* the gas-phase dissociative electron attachment e⁻ + Co(CO)(NO) → Co(NO)⁻ + CO: PBE0-D3(BJ)//ωB97X-D3(BJ) (remark: not checked against measurements) thermochemical threshold energy at 0 K 0.60 eV